{"formula": "Ca6Se3O2", "sg": "#12", "case": "biaxially strained by +1% in the (001) plane, cell otherwise fixed", "xc": "DFT-r2SCAN", "avg. NN distance rNN [Å]": 2.612, "shortest Se–X distance (X in the first shell) [Å]": 2.834, "longest Se bond length in the first coordination shell [Å]": 2.932}
{"formula": "AlBi3S6", "sg": "#160", "case": "lattice parameters set to Bi3AlSe6 values", "xc": "r2SCAN+D3(BJ)", "avg. NN distance rNN [Å]": 2.705, "avg. 1NN shell distance (S site) [Å]": 2.798}
{"formula": "TiRu2CN2", "sg": "Cm", "case": "on the lattice of TiMo2CN2", "xc": "DFT-PBEsol", "avg. NN distance rNN [Å]": 2.088, "mean Ru-site bond distance (CN = 6) [Å]": 2.171}
{"formula": "Sc2IrAg", "sg": "Fm-3m", "case": "on the lattice of Sc2IrCu", "xc": "DFT-r2SCAN", "avg. NN distance rNN [Å]": 2.794, "mean Ag-site bond distance (CN = 8) [Å]": 2.794}